Computed values

half-Heusler BiNiLu / r²SCAN / avg. Bader vol. (Lu) 15.6 Å3 / avg. Bader vol. (Ni) 17.5 Å3 / avg. Bader vol. (Bi) 31.0 Å3
Ga₂Te₂Se in Cc, no. 9 / r2SCAN+rVV10 shifted to the HSE06 gap / refractive index at 589 nm normal to the bc plane 3.18 / refractive index along the b axis at 589 nm 3.24 / refractive index at 589 nm for light polarized along c 3.32